First-principles data

Formula & Symmetry & Case & Method & Remark & Result \\
\hline
the gas-phase oxidative addition Rh(acac) + HF → RhH(acac)F & - & acac: acetylacetonate & r2SCAN-D4//ωB97X-D3(BJ) & the same calculation in ωB97M-V missed its lab check on transition metals' reaction enthalpies; a ground state's spin is unsure & reaction enthalpy at 298 K -137.9 kJ/mol \\
the aqueous cleavage of the Si-Ge bond of SiH2(GeH3)-GeH3 (a cluster model of SiGe) by HF & - & 6 further explicit waters, etchant at 1 mol/L, associative path & ωB97M-V/C-PCM//B3LYP-D4 & this method missed its lab check; no saddle was found, so a constrained structure stands in for it & Gibbs energy of the second transition state relative to the separated reactants (Si-Ge breaks, 25 °C) 103.1 kJ/mol \\
4H-SiC(11$\bar{2}$0) with 11.2 HCl nm⁻² adsorbed on the initially clean surface & - & lateral cell area of 1.07 nm² & r2SCAN+rVV10 & a rebuilt layer, which a real surface needn't reach; this method missed its lab check on level shifts & highest occupied level of the slab's upper half (relative to vacuum) -7.21 eV; lowest unoccupied level of the slab's upper half (relative to vacuum) -3.79 eV \\
clean rhodium (111) surface & - & ordered monolayer of the carboxylic acid C8H8O2 (R-COOH → RCOO* + ½ H2, R = benzyl), molecules packed at 4.6 per nm², 2 to a cell & optB88-vdW on rev-vdW-DF2 geometries & not checked against measurements & reaction energy per molecule (from the uncoated surface and the gas, negative if favourable) -1.41 eV \\
cubic diamond (carbon) & - & carbon self-interstitial complexed with a substitutional silicon atom, charge +1, spin 1/2, about Cs symmetry, nucleus: Si with 4 C at 1.74 to 1.78 Å, part of the defect, 2.33 Å from the atom with the most spin & HSE06 hybrid DFT & the isotropic part lacks core polarization & principal ²⁹Si hyperfine value (smallest in size) 0.89 MHz; principal ²⁹Si hyperfine value (middle in size) -2.06 MHz; principal ²⁹Si hyperfine value (largest in size) 2.84 MHz \\
V_O with 2 added F near the a-HfO$_{2}$/a-InGaZnO$_{4}$ interface & - & a-InGaZnO$_{4}$ side of interface 2, d = 2.0 Å & HSE06 hybrid DFT & one site in one model; this method missed its lab check & isotropic O-17 hyperfine coupling of the atom with the most spin (charge state +1) -48.3 MHz \\
wurtzite aluminium nitride & P6$_{3}$mc, no. 186 & osmium replacing aluminum, charge 0, spin 1/2, about Cs symmetry, nucleus: N with 3 Al at 1.85 to 1.88 Å and 1 Os at 2.04 Å, 2.04 Å from the atom with the most spin, mean of 2 alike & HSE06 hybrid DFT & - & net p spin on the atom (in its PAW sphere) 0.036 electrons \\
gas-phase ligand exchange MoHCp(CO)3 + Al(CH3)3 → Mo(CH3)Cp(CO)3 + AlH(CH3)2 & - & - & ωB97M-V//ωB97X-D3(BJ) & not checked against measurements & activation enthalpy at 298 K (from separated reactants, singlet path) 167.7 kJ/mol \\
θ-Al2O3 & C2/m & F on O's site next to F on O's site, charge -1, spin 1/2, on the O site with 3 Al at a mean 1.83 Å and the O site with 3 Al at a mean 1.79 Å, about C1 symmetry, nucleus: Al with 3 O at 1.79 to 1.85 Å and 1 Al at 2.46 Å, 2.46 Å from the atom with the most spin & DD-PBE0 on HSE06 geometries & the isotropic part lacks core polarization & isotropic ²⁷Al hyperfine coupling a 266 MHz; axial ²⁷Al hyperfine coupling b (A∥ = a + 2b) 20.8 MHz \\
(10$\bar{1}$0) surface of β-Si$_{3}$N$_{4}$ terminated by NH$_{2}$ (4.5 nm⁻²) and NH (4.5 nm⁻²) & - & etch step (*N)3Si(NH2) + HF(g) → (*N)2SiF(NH2) + *NH (HF breaking the Si-N back bond), periodic slab with a lateral area of 1.32 nm² & transition-state theory on HSE06-D3(BJ)//r2SCAN+rVV10 with a CCSD(T) cluster correction & r2SCAN+rVV10 missed its lab check on barriers; a higher saddle may lie on the way & log10 of the rate of crossing the barrier in s⁻¹ (from the gas at 1 Torr, per free site, 250 °C) -8.8; log10 of the rate of crossing the barrier in s⁻¹ (from the gas at 1 Torr, per free site, 600 °C) -4.2; log10 of the rate constant of crossing the barrier in s⁻¹ (from the adsorbed state, 25 °C) -20.6; log10 of the rate constant of crossing the barrier in s⁻¹ (from the adsorbed state, 250 °C) -6.2; log10 of the rate constant of crossing the barrier in s⁻¹ (from the adsorbed state, 600 °C) 1.4 \\
ZnO (space group P63mc) with 1.39% Ti occupancy of the Zn sites (5.9×10²⁰ Ti atoms per cm³) & - & without spin-orbit coupling, periodic arrangement of neutral dopant atoms, undoped bulk r2SCAN cell dimensions & r2SCAN meta-GGA & the same calculation in HSE06 missed its lab check & optical effective mass of the electrons 0.480 m_e; unscreened plasma energy 1.84 eV \\
bare Co(0001) surface & - & Si atom (bonded to 3 H and N, and to 2 Co of the surface) of intact adsorbed trisilylamine, surface coverage 1.19 nm⁻² & r2SCAN+rVV10 & at best metastable, as a reacted form is lower & shortest bond length Si-H 1.49 Å; longest bond length Si-H 1.69 Å; bond length Si-N 1.79 Å; bond length Si-Co (to the surface) 2.30 Å; height above the adsorbate-free surface's top heavy atom 1.9 Å \\
the gas-phase silylation Ir(acac)(cod) + SiHCl3 → Ir(SiCl3)(cod) + Hacac & - & Hacac: acetylacetone (enol), acac: acetylacetonate, cod: 1,5-cyclooctadiene & PW6B95-D3(BJ)//ωB97X-D3(BJ) & not checked against measurements & transition-state enthalpy at 298 K (relative to the separated reactants, singlet path, step 1 of 2) 14.9 kJ/mol \\
amorphous In-Ga-Zn-O (In:Ga:Zn = 4:2:3) & - & O atom (neighbours Zn at 1.91 Å (which has 4 O), Zn at 1.94 Å (4 O), In at 2.01 Å (5 O); 3.25 Å from the defect) at an O vacancy (charge +2; the missing O was bonded to 1 In, 1 Ga and 1 Zn; nearest metals Zn at 2.2 Å, In at 2.2 Å, Ga at 2.3 Å, Zn at 3.3 Å and In at 3.4 Å), spectrum broadened by 1 eV, photon energies calibrated using the experimental ZnO peak & r2SCAN with half a core hole & not checked against measurements; a learned potential made the glass & peak cross-section of the O K-edge absorption (1st of 3 peaks) 0.80 Mb; peak cross-section of the O K-edge absorption (2nd of 3 peaks) 1.04 Mb; peak cross-section of the O K-edge absorption (3rd of 3 peaks) 0.85 Mb \\
MoS$_{2}$ in the monolayer limit & - & recoil ejection of Mo from the surface, momentum imparted along the outward normal to Mo lying 1.56 Å below the uppermost atom and held to the surface by 6 Mo-S bonds, 1.40 nm² surface cell at 0 K & r2SCAN molecular dynamics & not checked against measurements & outward kinetic energy left to the Mo once it has escaped (estimated after a recoil of 20.74 eV) 0.02 eV; outward kinetic energy left to the Mo once it has escaped (estimated after a recoil of 21.88 eV) 0.16 eV; outward kinetic energy left to the Mo once it has escaped (estimated after a recoil of 23.08 eV) 0.66 eV; outward kinetic energy left to the MoS once it has escaped (estimated after a recoil of 24.35 eV) 0.32 eV \\
Si–O bond cleavage in Si(OH)F$_{2}$-OSiH$_{3}$ (a cluster model of SiO$_{2}$) by F⁻ in aqueous solution & - & with 4 extra explicit water molecules and 1 M etchant, via an associative route & ωB97M-V/C-PCM//B3LYP-D4 & this method missed its lab check; in ωB97M-V/SMD it lies below a neighboring minimum, so is no barrier from that side; the vibrations don't confirm a saddle & Gibbs energy of the first transition state relative to the separated reactants (Si-F forms, 25 °C) 14.1 kJ/mol \\